Simulation summary

- diamond cubic elemental silicon, In–Al complex (In_Si–Al_Si), charge -1, spin 1/2, about C3v symmetry, nucleus: Si with 4 Si at 2.35 to 2.36 Å, 3.68 Å from the atom with the most spin, mean of 3 alike: HSE06 net spin on the atom (in its Voronoi cell) 0.027 electrons, net s spin on the atom (in its PAW sphere) 0.002 electrons, net p spin on the atom (in its PAW sphere) 0.010 electrons, net d spin on the atom (in its PAW sphere) 0.001 electrons
- 4H-SiC (P63mc), F on C's site next to N on C's site, 4H polytype, charge -1, spin 1/2, on the hexagonal site of C and the quasi-cubic site of C, about C1 symmetry, nucleus: Si with 3 C at 1.88 to 1.96 Å and 1 F at 2.01 Å, with the most spin: DD-PBE0 on HSE06 geometries net spin on the atom (in its Voronoi cell) 0.241 electrons
- β-trisilicon tetranitride (P63/m), H–P complex (H_i–P_Si), charge -1, spin 1/2, about C1 symmetry, nucleus: Si with 4 N at 1.74 to 1.75 Å, 3.0 Å from the atom with the most spin: HSE06 (remark: this charge is never the stable one) net spin on the atom (in its Voronoi cell) 0.008 electrons, net s spin on the atom (in its PAW sphere) 0.003 electrons, net p spin on the atom (in its PAW sphere) 0.003 electrons, net d spin on the atom (in its PAW sphere) 0.001 electrons
- baddeleyite-type hafnium dioxide, Mo interstitial, charge +2, spin 1, about Ci symmetry, nucleus: Hf with 7 O at 2.05 to 2.30 Å and 1 Mo at 2.56 Å, 2.56 Å from the atom with the most spin, mean of 2 alike: r²SCAN on HSE06 geometries (remark: the ground state is unsure) net spin on the atom (in its Voronoi cell) -0.017 electrons
- low quartz (silicon dioxide), Mg–C complex (Mg_Si–C_Si), charge -1, spin 1/2, about C1 symmetry, nucleus: Si with 4 O at 1.56 to 1.65 Å, 4.66 Å from the atom with the most spin: r²SCAN on HSE06 geometries net spin on the atom (in its Voronoi cell) 0.001 electrons